First-principles data

chalcopyrite ZnSnAs2 (I-42d), +0.5% biaxial strain in the (001) plane | GGA-PBEsol | lowest optical phonon at the zone centre (negative if imaginary): 59.53 cm⁻¹
Mg2Cd4Se3STe2 (P1) | r2SCAN meta-GGA | bulk modulus: 48 GPa
TiNb5N3 (Cm, no. 8) | r2SCAN meta-GGA | energy of formation: -1.1 eV per atom
Ta3MoN2 (P3m1, no. 156) | r2SCAN meta-GGA | density of states within about 0.2 eV of the Fermi level: 0.491 states/eV per atom | Drude plasma energy (mean over directions): 4.957 eV | Drude plasma energy (in the basal plane): 5.159 eV | Drude plasma energy (along c): 4.528 eV | resistivity times mean free path, ρλ (mean over directions): 10.83 10⁻¹⁶ Ω m² | resistivity times mean free path, ρλ (in the basal plane): 9.977 10⁻¹⁶ Ω m²
AlBP2 (P3m1) | PET-OMat-S (machine-learned potential) | energy of formation: -0.2 eV per atom
RuIn3 (P42/mnm, no. 136), +2.4% shear strain between [001] and [110] | r2SCAN meta-GGA | mean distance to the nearest neighbour: 2.669 Å | shortest distance from Ru to its first shell of neighbours: 2.652 Å | longest distance from Ru to its first shell of neighbours: 3.099 Å
Pt6SiGe (I-42m) | GGA-PBEsol | lowest optical phonon at the zone centre (negative if imaginary): -52.79 cm⁻¹
HfZr2TaN4 (P3m1, no. 156) | rev-vdW-DF2 | density of states within about 0.2 eV of the Fermi level: 0.342 states/eV per atom